Ta_Ir in a-Ir45Ta55, averaged over sites by RPBE on r²SCAN geometries (remark: not checked against measurements; a learned potential made the glass; some hops end in hardly any well; only 1 site gave a value; sites were chosen for an easy hop of the host's atom) -> barrier to hop into a neighbouring Ir vacancy 0.21 eV